{"formula": "ZrVTi2Si4", "sg": "Pmm2", "xc": "SevenNet-l3i5 (machine-learned potential)", "remark": "doubtful: it relaxed to a cell whose proportions differ from the given one's by over 8%", "lowest optical phonon frequency at Γ (imaginary shown as negative) [cm-1]": 55.43}
{"formula": "HfWN₂", "sg": "P6̄m2", "xc": "PET-OMat-S (machine-learned potential)", "lowest optical phonon frequency at Γ (imaginary shown as negative) [cm-1]": 114.5}
{"formula": "Ag₃In", "sg": "Pm3̄m", "case": "at the lattice parameters of Cd₃In", "xc": "PET-OMat-S (machine-learned potential)", "lowest optical phonon frequency at Γ (imaginary shown as negative) [cm-1]": 13.67}
{"formula": "hafnium zirconate", "sg": "R3̄m", "case": "external pressure of 4.5 GPa", "xc": "r²SCAN", "lowest optical phonon frequency at Γ (imaginary shown as negative) [cm-1]": 113.4}
{"formula": "SiH", "sg": "P3̄m1", "case": "(0001) biaxial strain, ε = -2%", "xc": "rev-vdW-DF2", "lowest optical phonon frequency at Γ (imaginary shown as negative) [cm-1]": 398.5}
{"formula": "Zn₃CS", "sg": "P3m1", "xc": "MACE-MPA-0 (machine-learned potential)", "lowest optical phonon frequency at Γ (imaginary shown as negative) [cm-1]": -45.96}
{"formula": "ZrGeSi4N8", "sg": "I-4", "xc": "GFN1-xTB (tight binding)", "lowest optical phonon frequency at Γ (imaginary shown as negative) [cm-1]": 82.41}
{"formula": "trigonal Te", "sg": "P3221", "case": "at 1 GPa", "xc": "PBE+D3(BJ)", "lowest optical phonon frequency at Γ (imaginary shown as negative) [cm-1]": 80.71}
{"formula": "CdZnTe₂", "sg": "P4̄m2", "case": "(110) biaxial strain, ε = +2.4%", "xc": "PET-OMat-S (machine-learned potential)", "lowest optical phonon frequency at Γ (imaginary shown as negative) [cm-1]": 44.20}
{"formula": "NaLi₆BiO₆", "sg": "R3̄m", "xc": "MACE-MPA-0 (machine-learned potential)", "lowest optical phonon frequency at Γ (imaginary shown as negative) [cm-1]": -102.1}
{"formula": "V3CB2", "sg": "Amm2", "xc": "PET-OMAD-S (machine-learned potential)", "lowest optical phonon frequency at Γ (imaginary shown as negative) [cm-1]": 172.3}
{"formula": "Al3P2As", "sg": "Imm2", "xc": "MACE-MPA-0 (machine-learned potential)", "lowest optical phonon frequency at Γ (imaginary shown as negative) [cm-1]": 115.8}